With PET-OMat-S (machine-learned potential), we obtain for Ag10 As1 P1 Zn2 (I4/mmm) a formation energy from the elements of 0.06 eV/atom.
With r2SCAN+rVV10, we obtain for Ca2 Mg3 Pd1 (R-3m) (remark: doubtful: it includes the strain energy of another functional's geometry) a formation energy from the elements of -0.27 eV/atom.
Calculations on MgCdHg2Se4 (P-1) with LDA (remark: doubtful: it includes the strain energy of another functional's geometry) yield a formation energy from the elements of -0.50 eV/atom.
With HSE06, we obtain for Al3 Ga1 In1 P5 (Imm2) a formation energy from the elements of -0.60 eV/atom.